Simulation summary

We ran Boltzmann equation in PBEsol on Zn<sub>2</sub>NCl in Pna2<sub>1</sub> (temperature: 300) and found that its mean width of the phonons, as a share of their frequency, at 300 K by the Boltzmann equation in PBEsol is 10.80 %.
When Mg<sub>3</sub>NiO<sub>4</sub> in Pm-3m (temperature: 300, grain: 20) is calculated with Boltzmann equation in PBEsol, the mean width of the phonons, as a share of their frequency, at 300 K by the Boltzmann equation in PBEsol is 0.80 % and the share of the lattice thermal conductivity that is tunnelling between modes at 300 K by the Boltzmann equation in PBEsol is 1.00 %.
We ran Boltzmann equation in PBEsol on BiZrRuO<sub>6</sub> in P312 (temperature: 300) and found that its mean width of the phonons, as a share of their frequency, at 300 K by the Boltzmann equation in PBEsol is 2.35 % and its share of the lattice thermal conductivity that is tunnelling between modes at 300 K by the Boltzmann equation in PBEsol is 9.39 %.
When orthorhombic nickel orthoarsenate (temperature: 300, grain: 50) is calculated with Boltzmann equation in PBEsol, the mean width of the phonons, as a share of their frequency, at 300 K by the Boltzmann equation in PBEsol is 1.40 % and the share of the lattice thermal conductivity that is tunnelling between modes at 300 K by the Boltzmann equation in PBEsol is 3.00 %.
When Rb3SeS2 in P-62m (temperature: 300) is calculated with Boltzmann equation in PBEsol, the mean width of the phonons, as a share of their frequency, at 300 K by the Boltzmann equation in PBEsol is 15.75 %.
We ran Boltzmann equation in PBEsol on LiMgPdSn-type TiFeCoAl (temperature: 300) and found that its mean width of the phonons, as a share of their frequency, at 300 K by the Boltzmann equation in PBEsol is 0.20 % and its share of the lattice thermal conductivity that is tunnelling between modes at 300 K by the Boltzmann equation in PBEsol is 0.00 %.
When LaBiSe in P4/nmm (temperature: 300, grain: 20) is calculated with Boltzmann equation in PBEsol, the mean width of the phonons, as a share of their frequency, at 300 K by the Boltzmann equation in PBEsol is 1.48 % and the share of the lattice thermal conductivity that is tunnelling between modes at 300 K by the Boltzmann equation in PBEsol is 2.07 %.
We ran Boltzmann equation in PBEsol on BaLaSmCuO<sub>5</sub> in Cmmm (temperature: 300) and found that its mean width of the phonons, as a share of their frequency, at 300 K by the Boltzmann equation in PBEsol is 3.40 % and its share of the lattice thermal conductivity that is tunnelling between modes at 300 K by the Boltzmann equation in PBEsol is 16.94 %.